DFT results

1. NiAs-type MgTe, +1.5% isotropic strain within the (0001) plane: evGW0@r2SCAN theoretical band gap 1.9 eV [experiment: unstrained MgTe (phase not stated): band gap 3.49 eV]
2. AlZrSe in P4/nmm, #129: LDA density of states within about 0.2 eV of the Fermi level 0.490 states/eV per atom
3. In2Cu2Te3S in C2, #5: PBEsol bulk modulus 56 GPa
4. PdPt3Y4 in P4/mmm, #123: PBEsol elastic constant C33 169.0 GPa, elastic constant C44 39.86 GPa, Poisson's ratio (Hill average) 0.350, longitudinal speed of sound in a polycrystal 4.005 km/s, transverse speed of sound in a polycrystal 1.925 km/s, elastic Debye temperature 235.1 K
5. ScKS2 in R-3m, #166: SevenNet-0+D3(BJ) (machine-learned potential) formation energy -1.9 eV per atom
6. PdSb2 in Pnnm, #58, uniaxial [010] strain of +1.2%: PET-OMAD-S (machine-learned potential) lowest optical phonon at the zone centre (negative if imaginary) 66.22 cm⁻¹
7. Li2ZrF6 in P-31m: M05-2X theoretical band gap 13.2 eV
8. SrOBr in C2/m, #12, P = 3 GPa: rVV10 volume 21 Å³ per atom
9. Sn3Hf2S10 in P-3m1, #164: r2SCAN+D3(BJ) volume 23 Å³ per atom
10. VKCl6 in R-3, #148: PET-OMAD-S (machine-learned potential) elastic constant C44 8.14 GPa, Poisson's ratio (Hill average) 0.307, longitudinal speed of sound in a polycrystal 2.717 km/s, transverse speed of sound in a polycrystal 1.434 km/s, elastic Debye temperature 164.9 K
11. Mn2LaGe2N in Cmmm, #65: PBEsol transverse speed of sound in a polycrystal 3.333 km/s, elastic Debye temperature 448.3 K
12. Bi2Cd4O in I4/mmm, #139: r2SCAN+rVV10 formation energy -0.2 eV per atom